[a mean-field microkinetic model on optB88-vdW//rev-vdW-DF2 (worse than guessing on published processes)] Mo thermal ALD on Mo(110) with MoF5 as the precursor and CH3OH as the co-reactant, doses: 10 Pa for 2 s then 100 Pa for 10 s, with 5 s purges (remark: this model missed its lab check; saturation is unsure, as dense layers rebuild the surface; no growth of Mo; that may be false, as this functional puts deposition too far uphill; not yet steady): net Mo growth per cycle (100 °C) = 0.011 atoms/nm²